formula & symmetry & case & theory & result & measured \\
\hline
cubic MgRh2In & Fm-3m, #225 & - & r2SCAN & a 6.297 Å & - \\
cubic NbCo4Ni & F-43m, #216 & neutral vacancy on the niobium sublattice (VNb), 24-atom cell & HSE06 & DOS within ~0.4 eV of EF 0.454 states/eV per atom; spin polarisation of the electronic states near the Fermi level -33.49 %; total magnetic moment per cell 30.66 μ_B; largest single-site spin moment (m_max) 2.119 μ_B & - \\
orthorhombic Pt2CuAl & Pmmm, #47 & copper-site silver (AgCu), 1 in 8 & r²SCAN+rVV10 & DOS within ~0.4 eV of EF 0.235 states/eV per atom & - \\
Hf2TiN2 & C2/m & S substituting for N (next to 5 Hf and 1 Ti), 1 in 12 & r2SCAN & a 10.20 Å; lattice constant b 4.665 Å; cell length c 6.189 Å; average distance from the dopant site to its 6 nearest neighbors 2.413 Å; relative variation of the volume per atom 3.099 % & - \\
trigonal HgZn3S3Te & P3m1, #156 & (11-20)-oriented surface, 6.0 Å film & HSE06 & theoretical band gap 2.57 eV & - \\
trigonal FeCoNi4 & P3m1, #156 & - & PBEsol & compression modulus 220 GPa & - \\
MgCu2Se2 & R-3m & (11-20) surface, 11.7 Å film & vdW-DF-cx & theoretical band gap 0.51 eV & - \\
BaSrIn & - & (110) thin film, about 14 Å thick, with Ca for the outermost Ba & HISS & theoretical band gap 0.00 eV & - \\
orthorhombic TiMo3Te8 & Pmm2, #25 & - & HSE12 & DOS within ~0.4 eV of EF 0.275 states/eV per atom & - \\
triclinic BiO2 & P-1, #2 & bismuth-site palladium (PdBi) (6-fold site), 1 in 12 & mBEEF & total magnetic moment per cell 1 μ_B; largest single-site spin moment (m_max) 0.163 μ_B & - \\
monoclinic SnHfGe2O7 & C2, #5 & neutral interstitial fluorine (F_i), 33-atom cell & r2SCAN & theoretical widest DOS gap near the Fermi level EF 2.039 eV; theoretical HOMO-LUMO energy gap ΔEHL 0.651 eV & - \\
tetragonal LuZnSn2 & P4/nmm, #129 & (100)-oriented surface, 6.4 Å film & vdW-DF2 & work function 4.52 eV & - \\
NaCl-type MgSe & - & selenium-site chlorine (ClSe), 1 in 27 & HSE06 & theoretical widest DOS gap near the Fermi level EF 2.593 eV; theoretical HOMO-LUMO energy gap ΔEHL 0.000 eV & undoped MgSe (zincblende, F-43m): band gap 4.0 eV \\
rhombohedral LaYGeSe & R3m, #160 & - & PBEsol & lowest optical phonon frequency at Γ (imaginary shown as negative) 111.9 cm-1 & - \\
orthorhombic Y2TaPt4Ge3 & C222, #21 & - & PBEsol & DOS within ~0.4 eV of EF 0.573 states/eV per atom & - \\
tetragonal Pt9CuSn2 & P4/mmm, #123 & neutral copper antisite on the platinum site (CuPt) (site 3 of 4), 24-atom cell & PBEsol & DOS within ~0.4 eV of EF 0.688 states/eV per atom & - \\